Ba2Sr6Ca (100) surface (C2/m), 18.7 Å thick layer by HSEsol => density of states within about 0.2 eV of the Fermi level 1.202 states/eV per atom
Ca3Ga4Al2 (010) surface (C2/m), 8.8 Å thick layer by HSEsol => computed band gap 0.00 eV
SrAuBi2 (100) surface (P4/nmm), 4.7 Å thick layer by DFT (r2SCAN) => density of states within about 0.2 eV of the Fermi level 0.320 states/eV per atom
ZrNbMo (Imma), W replacing Mo (WMo), doped with 8.33% tungsten by optB88-vdW => density of states within about 0.4 eV of the Fermi level 1.045 states/eV per atom
Y2MnPt3Al4 (C222) by HSE12s => density of states within about 0.4 eV of the Fermi level 0.492 states/eV per atom, spin polarisation near the Fermi level -1.23 %, largest spin moment on one atom 4.353 μB
Ni7Ag2 (P-31m), neutral Ni on the Ag site (NiAg), supercell of 27 atoms, under nickel-rich conditions by DFT (LDA) (remark: doubtful: it includes the strain energy of another functional's geometry) => formation energy 0.80 eV
Be3ZnCd2Se3Te3 (10-10) surface (P31m), 6.1 Å thick layer by revTPSS => electron affinity 3.50 eV
LaNi9In2 (100) surface (P4/mbm), 4.1 Å thick layer by PBEsol+SOC => density of states within about 0.2 eV of the Fermi level 1.240 states/eV per atom, largest spin moment on one atom 0.434 μB, largest orbital moment on one atom, in size 0.041 μB
In3GaSe3S, Cd replacing Ga (CdGa) (next to 1 In, 1 S and 2 Se) in a sheet, 1 out of 4 by DFT (r2SCAN) => ionization energy 6.06 eV
HfTaSSe3 (P3m1), neutral interstitial Ta (Ta_i), 24-atom simulation cell by DFT (r2SCAN) => density of states within about 0.4 eV of the Fermi level 0.455 states/eV per atom
H2CuFe2As2O10 (P-1) by DFT (r2SCAN) (remark: not the ground state) => computed widest gap near the Fermi level 1.506 eV, computed gap between filled and empty levels 1.506 eV
Y2CI2 (P-3m1), 2D sheet, thickness of 3 layers by optB88-vdW => mean electron effective mass 0.32 m_e
PtHg, film, in (110) orientation,, thickness of about 8 Å, with substitution of the outermost Hg by Cd by LDA (VWN) => density of states within about 0.2 eV of the Fermi level 0.358 states/eV per atom
Sc2IrPt (110) surface (P4/mmm), 9.1 Å thick layer by DFT-PBEsol => surface energy 1.62 J/m2
Fe5Ni6Si (C2/m), neutral vacant Fe site (VFe) (next to 3 Fe, 8 Ni and 1 Si), 24-atom simulation cell by DFT-PBEsol => density of states within about 0.4 eV of the Fermi level 0.879 states/eV per atom, spin polarisation near the Fermi level -33.16 %, net spin moment of the cell 27.89 μB, largest spin moment on one atom 2.678 μB
Mn2Fe2Co (0001) surface (R-3m), 9.9 Å thick layer by vdW-DF3-opt1 => surface energy 2.98 J/m2
half-Heusler TiPtGe by GW (G₀W₀@r2SCAN) => computed band gap 1.34 eV
Y4InSe2S (I4/mmm) by DFT (r2SCAN) => elastic constant C33 181.8 GPa, elastic constant C44 30.34 GPa, energy of mixing from Y4InSe3 and Y4InS3 in the I4/mmm structure 3.191 meV/atom, Poisson's ratio (Hill average) 0.248, longitudinal speed of sound in a polycrystal 4.912 km/s, transverse speed of sound in a polycrystal 2.842 km/s
Co2SnGe (P21/c), (001) surface, 5.4 Å film by PET-OMat-S (machine-learned potential) => surface energy 1.23 J/m2
Ca2Zn4Ga3Si (P-4m2) by DFT (r2SCAN) => lattice constant a 4.170 Å, lattice constant c 10.70 Å
Ti3Au3Zn3AlGa2 (P-1) by DFT (LDA) => volume 14.9 Å³/atom
InAuZrTe3 (P21/m) by SevenNet-l3i5 (machine-learned potential) (remark: doubtful: it relaxed to a cell whose proportions differ from the given one's by over 8%) => shear modulus (Hill average) 11.25 GPa, Young's modulus (Hill average) 29.00 GPa, Poisson's ratio (Hill average) 0.289, longitudinal speed of sound in a polycrystal 2.263 km/s, transverse speed of sound in a polycrystal 1.232 km/s, elastic Debye temperature 132.7 K
BaSrCd2Cr4O16 (P-4m2) by DFT-PBEsol => volume 14.6 Å³/atom
La2Pd3RuGe4 (P-4m2), neutral Ru on the Pd site (RuPd) (5-fold site), 30-atom simulation cell by optB88-vdW => density of states within about 0.4 eV of the Fermi level 0.535 states/eV per atom